monoclinic hafnia, interstitial Rh, charge +2, spin 1/2, about Ci symmetry, nucleus: O with 1 Rh at 2.01 Å and 3 Hf at 2.16 to 2.19 Å, 2.01 Å from the atom with the most spin, mean of 2 alike; DD-PBE0 on HSE06 geometries; isotropic ¹⁷O hyperfine coupling a: -2.30 MHz; axial ¹⁷O hyperfine coupling b (A∥ = a + 2b): -0.84 MHz; quadrupole coupling eQVzz/h of ¹⁷O: -4.71 MHz; net spin on the atom (in its Voronoi cell): 0.001 electrons